Computed values

According to r2SCAN + harmonic transition-state theory, a Si dangling bond (backed by three O) near the interface of SiO2 on Si0.75Ge0.25(110) strained to Si (4.3 Å into the amorphous SiO2 from interface 2, total charge 0, reaction: Si-H + HCl → Si-Cl + H2) (remark: one path at one site in one model; only H's modes are counted; no tunnelling; not checked against measurements) has a deuterium kinetic isotope effect (kH/kD) for the backward reaction at 125 °C of 1.8 and a deuterium kinetic isotope effect (kH/kD) for the backward reaction at 400 °C of 1.9.

According to r2SCAN + harmonic transition-state theory, near-interface oxygen vacancy in a-HfO2/a-SiO2, structural model 2 (1.0 Å into the amorphous HfO2 from interface 1, total charge +2, reaction: H in the O vacancy + H on a nearby anion → the vacancy + H2) (remark: one path at one site in one model; only H's modes are counted; no tunnelling; not checked against measurements) has a deuterium kinetic isotope effect (kH/kD) for the backward reaction at 125 °C of 2.3 and a deuterium kinetic isotope effect (kH/kD) for the backward reaction at 400 °C of 2.0.

At the r2SCAN + harmonic transition-state theory level, a germanium dangling bond with two Si back-bonds and one Ge back-bond near the SiO2/Si0.5Ge0.5(001) interface, Si0.5Ge0.5 relaxed (0.5 Å into the Si0.5Ge0.5 from interface 2, total charge +1, reaction: Ge-H + H in a bond of the channel → bare Ge + H2) (remark: one path at one site in one model; only H's modes are counted; no tunnelling; the same calculation in HSE06 missed its lab check) shows a deuterium kinetic isotope effect (kH/kD) for the backward reaction at 125 °C of 2.6 and a deuterium kinetic isotope effect (kH/kD) for the backward reaction at 400 °C of 2.2.

According to r2SCAN + harmonic transition-state theory, a normal Si–N bond at the polar-face nitrided SiO2/4H-SiC interfaces (0.3 Å into the amorphous SiO2 from interface 1, the Si face, (0001), of 4H-SiC against nitrided SiO2, total charge 0, reaction: Si-N + HF → Si-F + H-N) (remark: one path at one site in one model; an end point may not be fully relaxed; more than one step, with one saddle converged; only H's modes are counted, with one too many at the saddle; no tunnelling; not checked against measurements) has a deuterium kinetic isotope effect (kH/kD) for the backward reaction at 125 °C of 1.0 and a deuterium kinetic isotope effect (kH/kD) for the backward reaction at 400 °C of 1.0.